Calculated properties

O vacancy with added S near the amorphous HfO2/amorphous In2O3 interface, 6.5 Å deep in a-In2O3, measured from interface 1 by hybrid DFT (HSE06) (remark: one site in one model; this method missed its lab check) => isotropic S-33 hyperfine coupling of the atom with the most spin (charge state +3) 19.5 MHz
PtAl2 (space group Fm-3m), interstitial S, S takes a site of Pt and pushes that atom out, under 1 bar each of H2S and H2, if no compound forms by PBEsol on rescaled r2SCAN geometries (remark: not checked against measurements; the lowest interstitial has a host atom off its site, which may take a high barrier to reach; in the undisturbed crystal it would dissolve less, bind to vacancies much more strongly and perhaps move faster; beyond the dilute limit, so only a formal value) => log10 of the solubility in S atoms per host atom (100 °C) 1.1, log10 of the solubility in S atoms per host atom (400 °C) -0.2, log10 of the solubility in S atoms per host atom (800 °C) -0.6
uncovered (0001) face of cobalt, surface Co atom (bonded to H and 9 Co, and to Si of the adsorbate; 0.1 Å above the adsorbate-free surface's top heavy atom) beside the adsorbed product of the step SiH2Cl* → SiH2* + Cl* (earlier: SiH2Cl2 dissociates at its bond to Cl), at a coverage of 1.19/nm² by RPBE ΔSCF on r2SCAN+rVV10 geometries (remark: its lab check passed, but had no case like this; the product may have lower forms; about the mean of a spin-split line) => core-level Co 2p3/2 binding-energy shift (relative to the substrate's own line) 0.00 eV
w-AlN, titanium at the aluminum position (Ti_Al), M_tot = 1 μ_B at q = 0, M_tot = 2 μ_B at q = -1 by hybrid DFT (HSE06) (remark: such barriers missed their lab check, and real ones can be far lower) => classical capture barrier from the configuration-coordinate curves (electron capture at charge 0) 0.00 eV, Marcus capture barrier (electron capture at charge 0) 0.00 eV
ferroelectric orthorhombic HfO2, fluorine-nitrogen pair (F_O–N_O), charge -1, spin 1/2, on the O site with 3 Hf at a mean 2.10 Å and the O site with 4 Hf at a mean 2.18 Å, about C1 symmetry, nucleus: Hf with 7 O at 2.06 to 2.25 Å, 3.15 Å from the atom with the most spin by hybrid DFT (HSE06) (remark: hardly checked against measurements for such a metal; this charge is never the stable one; the electron may be partly the host's own; the orbital term is left out, and may be large; the isotropic part lacks core polarization) => isotropic ¹⁷⁷Hf hyperfine coupling a -5.40 MHz, axial ¹⁷⁷Hf hyperfine coupling b (A∥ = a + 2b) 8.49 MHz
reaction Ir(cod)(Cp)* → Ir(Cp)* + cod* on Ir(111) precovered with 1.2 (Cp) per nm², 1.61 nm² cell, cod: 1,5-cyclooctadiene by RPBE//rev-vdW-DF2 (remark: a stray imaginary mode, so a lower structure may lie near; DFT didn't follow the whole path; the reactant is unbound in this method, so this means little) => activation barrier from the adsorbed reactant 2.76 eV
the aqueous cleavage of the Si-Si bond of Si(SiH3)F2-SiH3 (a cluster model of silicon) by F⁻, 6 further explicit waters, etchant at 1 mol/L, associative path by r2SCAN-D4/SMD//B3LYP-D4 (remark: this method missed its lab check) => Gibbs energy barrier at 25 °C (largest rise from the reactants or any minimum reached first, even off the path) 59.5 kJ/mol, log10 of the Eyring rate per bond in s⁻¹ (25 °C, 1 mol/L of etchant) 2.4
CO2* decomposition into CO* and O* on rhodium (211) precovered with 9.4 CO nm⁻², 1.07 nm² surface supercell by r2SCAN+rVV10//rev-vdW-DF2 (remark: the same calculation in rev-vdW-DF2 missed its lab check on clean surfaces' barriers; the slab's lower magnetic state isn't used; it binds differently on the clean surface) => energy of the transition state less that on the clean surface, both relative to the gas 1.32 eV
rutile TiO2 (space group P42/mnm), Mg on Ti's site, net spin 0 μB at charge 0 and 1 μB at charge -1, in a metastable form at charge -1 by HISS (remark: the same atoms are lower as another defect; one charge is never the lowest (negative U); depends on the cell's size; such barriers missed their lab check, and real ones can be far lower) => classical capture barrier from the configuration-coordinate curves (electron capture at charge 0) 0.01 eV, Marcus capture barrier (electron capture at charge 0) 0.01 eV
a-InGaZnO (In:Ga:Zn = 5:1:6), In atom (bonded to 5 O; 3.73 Å from the defect) at an O vacancy holding one H (charge +1; as H on metal; the missing O was bonded to 2 In and 2 Zn; nearest metals Zn at 1.7 Å, In at 2.0 Å, In at 2.6 Å, Zn at 2.8 Å and Zn at 3.0 Å) by DFT (r2SCAN) (remark: not checked against measurements; a learned potential made the glass; without the cell's charged background, about 0.2 eV higher per unit of positive charge; with the core hole its sign may differ) => initial-state In 1s binding-energy shift (relative to its element's mean in the defect-free film) -0.14 eV, initial-state In 1s binding-energy shift (relative to the same atom without the defect) -0.25 eV
a-InGaZnO (In:Ga:Zn = 4:1:1), O atom (of those within 4 Å) whose 1s level changes most at an O vacancy (charge +2) by HSE06 ΔSCF on r2SCAN geometries (remark: not checked against measurements; a learned potential made the glass; some sites include a lasting rearrangement of the glass) => scatter (1σ) of the core-level O 1s binding-energy shift (over 31 sites) 0.43 eV
Si0.5Ge0.5(100)-(2×1), with one Cl on each dimer atom, surface Si atom (bonded to 2 Si and Ge, and to F of the adsorbate; 3.5 Å below the adsorbate-free surface's top heavy atom) beside reacted F2 (split into 2 × F (on Si)), coverage 0.82 per nm² by r2SCAN ΔSCF on r2SCAN+rVV10 geometries (remark: one random arrangement of the alloy; other products may be lower) => core-level Si 2p3/2 binding energy (from the vacuum level of the adsorbate-free surface, calibrated to one measured line) 106.32 eV, core-level Si 2p3/2 binding-energy shift (relative to the substrate's own line) 1.01 eV, initial-state part of the Si 2p3/2 shift (relative to the substrate's own line) 0.63 eV, final-state (screening) part of the Si 2p3/2 shift (relative to the substrate's own line) 0.38 eV